Calculated properties

Calculations on Zn3PBrI2 [Pm] with HISS yield a theoretical maximum bandgap in the neighbourhood of the Fermi energy of 3.144 eV and a theoretical highest occupied to lowest unoccupied eigenvalue gap of 3.144 eV.
With DFT (PBEsol), we obtain for a neutral N vacancy defect (next to 3 Hf and 3 Zr) in hexagonal HfZrMoN3 (hafnium zirconium molybdenum nitride) [P-6m2] (48-atom supercell, referenced to the pure elements) an E_f of 3.6 eV.
With rev-vdW-DF2, we obtain for a (001) film of Ba4InO (barium indium oxide) (approximately 9 Å thick, indexed in the ordered unit cell, with Ca on the outermost Ba sites) a work function Φ of 2.5 eV.
Calculations on orthorhombic CsYLuBr7 (cesium yttrium lutetium bromide) [Amm2] with DFT (PBEsol) yield a transverse acoustic velocity vT in polycrystalline form of 1.766 km/s and a Debye temperature ΘD from the average sound velocity of 180.3 K.
With DFT (r2SCAN), we obtain for a neutral Al vacancy defect (site 2 of 3) in tetragonal ordered CuGa0.5Al1.5 [P-4m2] (48-atom supercell, referenced to the pure elements) (remark: doubtful) an E_f of 2.3 eV.
With HISS, we obtain for YRuIrSi2 [I-4m2] a density of states N(E) averaged over approximately EF ± 0.4 eV of 0.245 states/eV per atom.
Calculations on trigonal BaInCrF6 (barium indium chromium fluoride) [P3m1] with DFT (PBEsol) yield a highest spin magnetic moment among all atomic sites of 2.486 Bohr magnetons.
With DFT (r2SCAN), we obtain for a neutral Sn-on-In antisite (6-fold site) in rhombohedral SnGeIn4Se8 [R3m] (28-atom supercell, referenced to the pure elements) an E_f of 0.8 eV.
Calculations on the neutral Ag self-interstitial in triclinic TiAgF6 (titanium silver fluoride) [P-1] (periodic cell with 32 atoms) with hybrid DFT (HSE06) (remark: doubtful: the run may have ended in a false, metastable or unconverged electronic or spin state) yield a theoretical highest occupied to lowest unoccupied eigenvalue gap of 0.000 eV.
Calculations on monoclinic Ag2In2Te3Se [Pc] with PET-OMat-S (machine-learned potential) yield an average volume per atom of 33 Å3/atom.
With rVV10, we obtain for monoclinic ordered GeS0.5Se1.5 [Cm] an enthalpy of formation of -0.2 eV per atom.
Calculations on Si at the Al position (4-fold site) in orthorhombic intermetallic La2Ag4ZnAl3 [C222] (1-in-9 replacement) with optB88-vdW (remark: doubtful: it includes the strain energy of another functional's geometry) yield an energy of substitution of 0.2 eV.
Calculations on the (100) surface of PbTe2 [I4/mcm] (13.8 Å film) with DFT (PBEsol) (remark: doubtful: the gap is so narrow that the bands may be crossed or inverted) yield a theoretical direct band gap of 0.173 eV.
With vdW-DF-cx, we obtain for tetragonal LaPdGeP (100) [P4/nmm] (d_slab = 10.4 Å) a work function Φ of 3.5 eV.
With hybrid DFT (HSE06), we obtain for the (110) surface of La2Si2O7 [C2/m] (11.4 Å film) a VBM depth below vacuum of 6.4 eV.
With DFT (PBEsol), we obtain for monoclinic intermetallic Ni3In4 (110) [C2/m] (d_slab = 11.6 Å) a density of states N(E) averaged over approximately EF ± 0.2 eV of 0.606 states/eV per atom.
Calculations on Bi at the Te position (6-fold site) in a sheet of ordered As2S1.5Te1.5 (1-in-6 replacement) with PBEsol+D3(BJ) (remark: doubtful) yield a work function Φ of 5.4 eV.
With DFT (r2SCAN), we obtain for Ge at the Ga position in tetragonal intermetallic Rh3NiGa2 [P4/mmm] (1-in-8 replacement) a density of states N(E) averaged over approximately EF ± 0.4 eV of 0.542 states/eV per atom, a spin polarisation near the Fermi level of -50.14 %, a total spin moment ms of the cell of 6.634 Bohr magnetons and a highest spin magnetic moment among all atomic sites of 0.992 Bohr magnetons.
With DFT (r2SCAN), we obtain for monoclinic Y2Sc5InN8 (yttrium scandium indium nitride) [C2/m] a theoretical maximum bandgap in the neighbourhood of the Fermi energy of 0.794 eV and a theoretical highest occupied to lowest unoccupied eigenvalue gap of 0.794 eV.
With DFT (PBEsol), we obtain for a (110) film of V2Mo (about 11 Å thick, with Nb for the outermost V) a work function Φ of 4.7 eV.
Calculations on Cs2La2SSe3 [P3m1] with SCAN+rVV10 (remark: doubtful: it includes the strain energy of another functional's geometry) yield an enthalpy of formation of -2.1 eV per atom.
With rVV10, we obtain for orthorhombic ordered ZrS1.5Se0.5 [Pmn21] an electron effective mass of 0.70 mₑ.
Calculations on a sheet of orthorhombic GaSF [Pnnm] (4-layer stack) with DFT-LDA yield a VBM depth below vacuum of 8.6 eV.
Calculations on Te at the S position (site 1 of 6) in monoclinic BiAs3S6 [P21/m] (1-in-24 replacement) with BEEF-vdW (remark: doubtful: it includes the strain energy of another functional's geometry) yield an energy of substitution of 0.1 eV.